ωB97X-D3(BJ) run on insertion Al(CH3)2Cl(g) + GeH2(g) → Al(GeH2Cl)(CH3)2(g) (remark: the bond is only partly broken in the product) finished: Al-Cl distance (broken bond, in the product) = 2.36 Å, Al-Cl Mayer bond order (broken bond, in the product) = 0.59, Al-Ge distance (new bond in the product) = 2.46 Å, Al-Ge Mayer bond order (new bond in the product) = 0.69, Ge-Cl distance (new bond in the product) = 2.38 Å, Ge-Cl Mayer bond order (new bond in the product) = 0.59
ωB97X-D3(BJ) run on post-reaction complex of the ligand exchange AlH2Cl + SiH4 → AlH3 + SiH3Cl in the gas phase, singlet finished: Al-Cl distance (bond that the reaction breaks) = 2.51 Å, Al-Cl Mayer bond order (bond that the reaction breaks) = 0.34, Si-H distance (bond that the reaction breaks) = 2.82 Å, Si-H Mayer bond order (bond that the reaction breaks) = 0.05, Al-H distance (bond that the reaction forms) = 1.60 Å, Al-H Mayer bond order (bond that the reaction forms) = 0.90
ωB97X-D3(BJ) run on product complex of the gas-phase ligand exchange AlHCl2 + AlH3 → AlH2Cl + AlH2Cl, singlet finished: Al-Cl distance (bond that the reaction forms) = 2.09 Å, Al-Cl Mayer bond order (bond that the reaction forms) = 1.18
ωB97X-D3(BJ) run on gas-phase MoO(CH3)3Cl···Al(CH3)3 adduct formed prior to ligand exchange to MoO(CH3)4 and Al(CH3)2Cl, singlet finished: Al-Cl distance (bond that the reaction forms) = 5.48 Å, Al-Cl Mayer bond order (bond that the reaction forms) = 0.00